According to r2SCAN+rVV10, the reaction SiMe3(NMe2) → SiMe3* + NMe2* (with further changes of bonds; SiMe3(NMe2) = (dimethylamino)trimethylsilane) on bare C54-TiSi2(001) (1.57 nm² cell) (remark: the slab has a lower form) has a Si–N separation at the saddle point for the bond that breaks of 2.02 Å and a lower limit of the transition-state imaginary frequency of 57 cm-1.

According to r2SCAN+rVV10, the reaction SiMe3(NEt2) → SiMe3* + NEt2* (SiMe3(NEt2) = (diethylamino)trimethylsilane) on Cu(111) (clean surface) (in-plane cell area 0.88 nm²) (remark: crowded by its periodic images) has a Si–N separation at the saddle point for the bond that breaks of 2.35 Å and a lower limit of the transition-state imaginary frequency of 138 cm-1.